Relaxed structures from a DFT study of Hf on Si's site at the 90° Shockley partial in Si (Fd-3m)

They can include metastable forms and reference structures, such as a clean host or a free molecule. Learned potentials proposed many of the starting structures, and made any amorphous part.

The defect in the dipole's cell (HfSi575, charge -2), relaxed in r2SCAN:
576
Lattice="18.8602 -18.9094 0.0129 21.0645 18.9094 -0.0214 0 0 15.3992" pbc="T T T"
Si 19.641 -16.152 0.031
Si 21.83 -15.353 0.026
Si 15.062 -12.998 0.024
Si 21.733 -12.998 0.016
Si 17.286 -12.206 0.024
Si 23.917 -12.174 0.011
Si 10.55 -9.867 0.024
Si 17.253 -9.841 0.015
Si 23.877 -9.838 0.003
Si 19.477 -9.054 0.01
Si 19.505 -6.694 0.006
Si 8.265 -5.882 0.014
Si 15.062 -5.899 0.005
Si 21.73 -5.9 -0.001
Si 34.789 -3.611 0.019
Si 8.194 -3.509 0.003
Si 15.166 -3.536 0.002
Si 30.418 -3.002 0.008
Si 3.682 -2.758 0.029
Si 17.432 -2.757 -0.002
Si 17.752 -0.412 0.005
Si 36.647 -0.428 0.022
Si 1.091 0.396 0.05
Si 20.282 2.748 -0.003
Si 33.992 2.713 0.034
Si 7.351 2.79 0.004
Si 13.764 2.886 0.012
Si 29.337 3.435 0.023
Si 22.526 3.548 -0.005
Si 36.214 3.545 0.018
Si 15.974 3.597 0
Si 29.365 5.831 0.02
Si 16.03 5.933 0.002
Si 22.635 5.905 -0.003
Si 31.61 6.642 0.014
Si 18.24 6.708 -0.003
Si 24.875 6.682 0
Si 24.904 9.048 0.002
Si 18.254 9.056 0.003
Si 13.848 9.826 0.019
Si 20.462 9.85 -0.001
Si 27.136 9.832 0.014
Si 13.814 12.161 0.038
Si 20.423 12.206 0.003
Si 27.11 12.207 0.005
Si 16.004 12.956 -0.001
Si 22.633 12.995 0.001
Si 22.536 15.353 0.006
Si 18.093 16.127 0.012
Si 3.357 -0.398 0.093
Si 7.641 0.428 0.078
Si 34.404 0.36 0.056
Si 13.364 0.604 0.258
Hf 31.642 -0.786 0.481
Si 11.152 0.613 1.256
Si 11.725 -3.431 1.807
Si 27.71 -0.447 1.847
Si 23.323 0.393 1.844
Si 10.593 2.865 1.758
Si 18.422 -12.987 1.946
Si 25.03 -12.956 1.922
Si 20.629 -12.198 1.939
Si 13.891 -9.862 1.935
Si 20.589 -9.841 1.933
Si 27.189 -9.812 1.898
Si 16.127 -9.062 1.942
Si 29.411 -9.082 1.915
Si 9.431 -9.041 1.948
Si 22.797 -9.042 1.93
Si 29.396 -6.755 1.915
Si 16.16 -6.689 1.94
Si 22.817 -6.69 1.924
Si 9.438 -6.64 1.934
Si 18.402 -5.906 1.932
Si 25.032 -5.911 1.912
Si 11.685 -5.828 1.872
Si 25.118 -3.556 1.912
Si 18.51 -3.546 1.932
Si 27.336 -2.789 1.935
Si 14.056 -2.706 1.906
Si 20.754 -2.747 1.918
Si 21.055 -0.398 1.899
Si 37.71 0.408 1.94
Si 16.99 2.75 1.929
Si 23.638 2.739 1.905
Si 4.084 2.762 1.941
Si 19.213 3.546 1.924
Si 25.929 3.487 1.897
Si 6.237 3.61 1.908
Si 12.729 3.724 1.917
Si 32.728 5.795 1.939
Si 19.314 5.901 1.923
Si 26.001 5.864 1.912
Si 12.746 6.032 1.923
Si 14.962 6.735 1.927
Si 21.536 6.699 1.921
Si 8.351 6.772 1.858
Si 28.271 9.028 1.938
Si 14.957 9.064 1.936
Si 21.565 9.058 1.925
Si 23.789 9.848 1.924
Si 17.156 9.85 1.926
Si 17.113 12.196 1.929
Si 23.761 12.213 1.928
Si 19.307 12.99 1.93
Si 25.984 13.01 1.93
Si 19.208 15.342 1.937
Si 21.396 16.145 1.93
Si 21.083 18.505 1.939
Si 16.323 -16.14 1.958
Si 18.526 -15.343 1.956
Si 13.898 -12.253 1.95
Si 31.583 -5.94 1.979
Si 31.518 -3.587 2.019
Si 4.838 -3.533 1.957
Si 33.733 -2.805 1.952
Si 7.063 -2.706 1.961
Si 14.546 -0.382 2.003
Si 4.488 0.416 2.013
Si 16.76 0.398 1.953
Si 30.416 2.583 1.976
Si 32.735 3.377 1.957
Si 28.255 6.631 1.956
Si 33.521 -0.454 2.142
Si 6.801 -0.339 2.113
Si 29.97 0.222 2.288
Si 11.25 -0.346 3.463
Si 26.548 0.349 3.723
Si 9.482 3.682 3.692
Si 26.086 -9.066 3.83
Si 26.082 -6.738 3.837
Si 12.791 -6.637 3.826
Si 28.299 -6.035 3.841
Si 21.731 -5.899 3.847
Si 28.318 -3.728 3.842
Si 21.831 -3.545 3.84
Si 24.056 -2.754 3.831
Si 10.665 -2.651 3.754
Si 24.315 -0.404 3.795
Si 20.293 2.746 3.843
Si 27.006 2.68 3.849
Si 13.706 2.776 3.822
Si 15.924 3.548 3.849
Si 22.538 3.542 3.829
Si 16.008 5.901 3.849
Si 22.643 5.904 3.839
Si 9.458 6.007 3.759
Si 18.222 6.689 3.845
Si 24.886 6.684 3.833
Si 11.653 6.772 3.843
Si 18.244 9.04 3.846
Si 11.64 9.094 3.847
Si 24.919 9.059 3.842
Si 20.453 9.839 3.849
Si 27.152 12.253 3.85
Si 19.651 -16.143 3.883
Si 21.838 -15.341 3.878
Si 15.08 -12.989 3.872
Si 21.736 -12.99 3.865
Si 17.3 -12.2 3.871
Si 23.929 -12.192 3.856
Si 10.548 -9.874 3.867
Si 17.262 -9.84 3.862
Si 23.886 -9.848 3.85
Si 19.484 -9.054 3.858
Si 12.773 -9.033 3.851
Si 19.51 -6.696 3.853
Si 15.047 -5.874 3.862
Si 8.325 -5.803 3.867
Si 34.797 -3.6 3.892
Si 15.126 -3.501 3.866
Si 8.317 -3.389 3.859
Si 3.659 -2.763 3.873
Si 17.412 -2.746 3.858
Si 3.339 -0.402 3.881
Si 17.735 -0.402 3.911
Si 36.745 -0.398 3.91
Si 1.104 0.406 3.868
Si 13.448 0.419 3.895
Si 19.998 0.397 3.856
Si 34.023 2.755 3.878
Si 7.307 2.893 3.859
Si 29.346 3.385 3.93
Si 36.241 3.563 3.862
Si 29.369 5.798 3.897
Si 31.608 6.633 3.862
Si 13.853 9.836 3.856
Si 27.155 9.862 3.852
Si 13.826 12.169 3.873
Si 20.416 12.195 3.853
Si 16.015 12.966 3.863
Si 22.623 12.988 3.851
Si 22.522 15.345 3.854
Si 18.104 16.145 3.865
Si 30.446 -2.842 4.008
Si 34.542 0.44 3.974
Si 7.714 0.602 4.129
Si 29.897 -0.595 4.541
Si 9.921 0.604 5.125
Si 27.685 -0.602 5.517
Si 10.46 2.85 5.625
Si 11.715 -3.438 5.738
Si 27.287 -2.886 5.748
Si 23.301 0.407 5.739
Si 12.677 3.578 5.748
Si 8.362 6.749 5.709
Si 16.321 -16.142 5.819
Si 18.525 -15.346 5.812
Si 18.421 -12.989 5.8
Si 25.027 -12.943 5.795
Si 13.94 -12.203 5.795
Si 20.629 -12.201 5.793
Si 13.91 -9.83 5.777
Si 20.585 -9.846 5.785
Si 27.193 -9.827 5.751
Si 22.792 -9.053 5.775
Si 29.401 -9.064 5.783
Si 9.43 -9.048 5.791
Si 16.143 -9.048 5.785
Si 16.171 -6.684 5.778
Si 22.805 -6.706 5.773
Si 29.392 -6.74 5.787
Si 9.436 -6.648 5.788
Si 31.598 -5.995 5.823
Si 18.41 -5.906 5.776
Si 25.017 -5.935 5.762
Si 11.679 -5.835 5.764
Si 25.075 -3.599 5.761
Si 4.822 -3.547 5.788
Si 18.519 -3.55 5.772
Si 33.701 -2.792 5.806
Si 7.033 -2.707 5.776
Si 14.018 -2.7 5.815
Si 20.763 -2.747 5.766
Si 21.068 -0.402 5.771
Si 33.45 -0.427 5.82
Si 4.323 0.408 5.837
Si 16.602 0.403 5.835
Si 37.804 0.419 5.818
Si 16.98 2.741 5.773
Si 4.086 2.773 5.791
Si 23.616 2.752 5.761
Si 19.21 3.54 5.765
Si 25.886 3.524 5.75
Si 32.86 3.521 5.817
Si 6.244 3.63 5.803
Si 12.715 5.925 5.753
Si 19.313 5.898 5.768
Si 25.984 5.889 5.765
Si 32.783 5.891 5.79
Si 14.927 6.698 5.77
Si 21.537 6.691 5.764
Si 28.237 6.656 5.789
Si 14.938 9.042 5.779
Si 28.265 9.043 5.778
Si 21.565 9.05 5.77
Si 17.149 9.82 5.772
Si 23.789 9.837 5.768
Si 17.12 12.163 5.775
Si 23.756 12.201 5.772
Si 19.31 12.984 5.781
Si 25.975 12.999 5.771
Si 19.215 15.339 5.787
Si 21.407 16.145 5.786
Si 21.172 18.515 5.808
Si 31.569 -3.672 5.872
Si 6.534 -0.372 5.889
Si 14.283 -0.342 5.94
Si 30.64 2.676 5.868
Si 31.248 0.373 6.168
Si 9.823 -0.373 7.312
Si 26.729 0.341 7.507
Si 10.417 -2.681 7.597
Si 24.423 -0.405 7.619
Si 27.02 2.697 7.646
Si 9.477 3.672 7.585
Si 9.449 5.995 7.635
Si 19.655 -16.146 7.74
Si 21.841 -15.344 7.731
Si 15.071 -12.994 7.727
Si 21.743 -12.987 7.718
Si 17.292 -12.201 7.725
Si 23.928 -12.158 7.712
Si 10.547 -9.862 7.722
Si 17.256 -9.837 7.716
Si 23.895 -9.816 7.703
Si 12.779 -9.052 7.702
Si 19.48 -9.051 7.71
Si 26.103 -9.035 7.676
Si 12.81 -6.67 7.677
Si 19.505 -6.692 7.706
Si 26.116 -6.694 7.687
Si 8.264 -5.881 7.712
Si 15.06 -5.898 7.704
Si 21.729 -5.899 7.698
Si 28.331 -5.93 7.706
Si 28.369 -3.583 7.71
Si 34.806 -3.634 7.703
Si 8.193 -3.508 7.702
Si 15.164 -3.536 7.701
Si 21.831 -3.541 7.695
Si 3.683 -2.758 7.733
Si 17.429 -2.756 7.696
Si 24.063 -2.747 7.681
Si 17.751 -0.411 7.702
Si 36.733 -0.41 7.719
Si 19.982 0.403 7.677
Si 34.518 0.371 7.716
Si 20.28 2.749 7.693
Si 34.017 2.71 7.745
Si 7.35 2.79 7.704
Si 13.764 2.885 7.709
Si 29.327 3.437 7.716
Si 22.524 3.549 7.687
Si 15.975 3.595 7.694
Si 36.228 3.552 7.728
Si 29.361 5.833 7.709
Si 16.031 5.931 7.692
Si 22.633 5.905 7.693
Si 31.604 6.65 7.708
Si 11.656 6.734 7.673
Si 18.241 6.708 7.695
Si 24.873 6.682 7.692
Si 24.902 9.048 7.697
Si 11.646 9.057 7.677
Si 18.255 9.056 7.7
Si 13.853 9.819 7.71
Si 20.464 9.846 7.698
Si 27.133 9.837 7.702
Si 13.824 12.152 7.735
Si 20.426 12.201 7.705
Si 27.108 12.21 7.699
Si 16.019 12.94 7.695
Si 22.636 12.992 7.703
Si 22.538 15.35 7.71
Si 18.104 16.133 7.71
Si 30.587 -2.854 7.836
Si 3.377 -0.396 7.813
Si 1.125 0.404 7.788
Si 7.638 0.427 7.779
Si 13.365 0.602 7.956
Si 31.132 -0.609 8.349
Si 11.152 0.61 8.953
Si 33.306 -0.609 9.449
Si 11.725 -3.428 9.506
Si 27.561 -0.424 9.54
Si 23.297 0.4 9.545
Si 10.594 2.861 9.456
Si 18.421 -12.99 9.647
Si 25.028 -12.96 9.622
Si 13.89 -12.254 9.647
Si 20.628 -12.198 9.64
Si 13.887 -9.863 9.634
Si 20.589 -9.842 9.632
Si 27.183 -9.823 9.597
Si 16.123 -9.064 9.641
Si 29.403 -9.104 9.612
Si 9.43 -9.035 9.645
Si 22.797 -9.041 9.628
Si 29.39 -6.784 9.613
Si 16.157 -6.69 9.639
Si 22.816 -6.69 9.622
Si 9.438 -6.635 9.633
Si 18.398 -5.907 9.631
Si 25.031 -5.907 9.61
Si 11.685 -5.825 9.571
Si 25.113 -3.555 9.608
Si 18.503 -3.546 9.63
Si 33.733 -2.902 9.645
Si 27.331 -2.784 9.631
Si 14.057 -2.704 9.606
Si 20.744 -2.747 9.614
Si 21.039 -0.398 9.599
Si 23.625 2.745 9.603
Si 4.086 2.76 9.646
Si 16.991 2.752 9.627
Si 32.719 3.386 9.646
Si 19.215 3.547 9.623
Si 25.91 3.501 9.593
Si 6.237 3.607 9.61
Si 12.731 3.72 9.615
Si 32.716 5.803 9.63
Si 19.314 5.901 9.622
Si 25.993 5.875 9.609
Si 12.748 6.027 9.62
Si 14.967 6.721 9.619
Si 21.537 6.698 9.621
Si 28.242 6.657 9.635
Si 8.347 6.764 9.556
Si 14.965 9.045 9.623
Si 28.266 9.045 9.626
Si 21.565 9.056 9.625
Si 17.159 9.844 9.627
Si 23.79 9.845 9.624
Si 17.117 12.189 9.633
Si 23.762 12.21 9.63
Si 19.31 12.987 9.63
Si 25.985 13.008 9.63
Si 19.204 15.338 9.637
Si 21.393 16.142 9.634
Si 16.325 -16.148 9.665
Si 18.527 -15.346 9.661
Si 31.586 -6.028 9.696
Si 4.839 -3.536 9.659
Si 7.064 -2.707 9.663
Si 14.55 -0.38 9.702
Si 4.497 0.414 9.729
Si 16.765 0.4 9.653
Si 37.7 0.398 9.674
Si 30.366 2.651 9.702
Si 21.079 18.501 9.662
Si 31.562 -3.704 9.764
Si 6.807 -0.34 9.821
Si 29.751 0.345 9.946
Si 11.253 -0.346 11.163
Si 26.486 0.376 11.448
Si 9.483 3.676 11.392
Si 23.881 -9.853 11.549
Si 26.081 -9.073 11.528
Si 12.773 -9.028 11.55
Si 19.502 -6.704 11.55
Si 26.074 -6.745 11.533
Si 12.791 -6.633 11.525
Si 28.291 -6.047 11.531
Si 21.722 -5.904 11.543
Si 28.31 -3.739 11.533
Si 21.817 -3.549 11.534
Si 24.036 -2.753 11.521
Si 10.666 -2.65 11.454
Si 24.273 -0.399 11.503
Si 36.538 -0.422 11.544
Si 34.211 0.332 11.485
Si 20.291 2.746 11.545
Si 13.708 2.777 11.522
Si 22.535 3.544 11.534
Si 22.643 5.905 11.541
Si 9.457 6 11.457
Si 18.223 6.688 11.548
Si 24.885 6.687 11.537
Si 11.651 6.76 11.541
Si 11.639 9.078 11.543
Si 24.919 9.06 11.544
Si 19.648 -16.149 11.586
Si 21.835 -15.345 11.579
Si 15.056 -13.015 11.568
Si 21.732 -12.995 11.566
Si 17.28 -12.218 11.568
Si 23.925 -12.197 11.556
Si 10.548 -9.865 11.565
Si 17.252 -9.853 11.561
Si 19.475 -9.063 11.556
Si 15.047 -5.872 11.562
Si 8.326 -5.804 11.568
Si 34.794 -3.613 11.6
Si 15.126 -3.499 11.566
Si 8.319 -3.391 11.56
Si 3.657 -2.767 11.575
Si 17.412 -2.744 11.559
Si 3.332 -0.408 11.592
Si 17.736 -0.4 11.615
Si 1.092 0.4 11.585
Si 13.451 0.419 11.595
Si 19.999 0.398 11.564
Si 26.974 2.707 11.552
Si 33.971 2.706 11.552
Si 7.308 2.889 11.56
Si 15.926 3.548 11.55
Si 29.287 3.486 11.612
Si 36.201 3.527 11.553
Si 16.009 5.901 11.551
Si 29.345 5.864 11.584
Si 31.603 6.645 11.558
Si 18.244 9.04 11.55
Si 13.865 9.781 11.553
Si 20.453 9.838 11.551
Si 27.155 9.862 11.553
Si 13.845 12.094 11.568
Si 20.415 12.194 11.556
Si 27.152 12.252 11.55
Si 16.01 12.951 11.567
Si 22.623 12.985 11.553
Si 22.519 15.341 11.556
Si 18.089 16.141 11.562
Si 30.453 -2.888 11.694
Si 7.722 0.6 11.832
Si 29.855 -0.632 12.113
Si 9.927 0.604 12.827
Si 27.674 -0.625 13.179
Si 10.463 2.85 13.326
Si 27.184 -9.841 13.447
Si 25.041 -3.611 13.447
Si 11.716 -3.438 13.439
Si 27.246 -2.906 13.42
Si 12.679 3.578 13.45
Si 8.358 6.738 13.407
Si 16.291 -16.159 13.506
Si 18.502 -15.362 13.506
Si 18.406 -13.003 13.497
Si 25.023 -12.95 13.494
Si 13.935 -12.202 13.491
Si 20.616 -12.212 13.491
Si 20.575 -9.856 13.483
Si 13.909 -9.83 13.474
Si 22.782 -9.064 13.473
Si 29.392 -9.084 13.477
Si 9.431 -9.048 13.494
Si 16.142 -9.05 13.483
Si 29.376 -6.766 13.476
Si 16.171 -6.685 13.477
Si 22.792 -6.716 13.469
Si 9.438 -6.649 13.49
Si 31.598 -6.074 13.489
Si 18.41 -5.907 13.476
Si 25.001 -5.949 13.456
Si 11.68 -5.834 13.464
Si 31.553 -3.773 13.547
Si 4.824 -3.551 13.489
Si 18.519 -3.551 13.472
Si 33.656 -2.811 13.514
Si 7.034 -2.71 13.476
Si 14.02 -2.699 13.516
Si 20.762 -2.748 13.468
Si 21.07 -0.403 13.482
Si 33.291 -0.44 13.52
Si 4.328 0.406 13.535
Si 16.603 0.405 13.538
Si 23.305 0.407 13.463
Si 37.655 0.387 13.469
Si 16.979 2.744 13.477
Si 4.085 2.769 13.49
Si 23.613 2.753 13.468
Si 30.588 2.791 13.496
Si 19.211 3.54 13.468
Si 25.879 3.53 13.467
Si 32.843 3.525 13.494
Si 6.243 3.625 13.502
Si 12.715 5.924 13.455
Si 19.313 5.898 13.471
Si 25.983 5.894 13.472
Si 32.78 5.894 13.484
Si 14.929 6.691 13.478
Si 21.538 6.691 13.468
Si 28.233 6.67 13.503
Si 14.941 9.032 13.492
Si 21.565 9.05 13.473
Si 28.263 9.052 13.486
Si 17.147 9.821 13.477
Si 23.79 9.836 13.472
Si 17.113 12.166 13.483
Si 23.756 12.2 13.473
Si 19.302 12.987 13.48
Si 25.977 12.994 13.474
Si 19.208 15.344 13.483
Si 21.397 16.145 13.483
Si 21.079 18.506 13.484
Si 6.538 -0.375 13.589
Si 14.283 -0.341 13.641
Si 31.009 0.497 13.738
Si 9.826 -0.373 15.013
Si 26.805 0.319 15.223
Si 10.418 -2.682 15.298
Si 24.469 -0.411 15.325
Si 27.037 2.685 15.346
Si 9.477 3.674 15.285
Si 9.449 5.997 15.336
Si 12.78 -9.053 15.402
Si 26.081 -9.07 15.374
Si 12.811 -6.671 15.377
Si 26.075 -6.741 15.382
Si 28.279 -6.001 15.396
Si 28.241 -3.683 15.389
Si 21.835 -3.541 15.396
Si 24.068 -2.748 15.382
Si 19.983 0.402 15.383
Si 11.655 6.737 15.375
Si 11.643 9.061 15.379
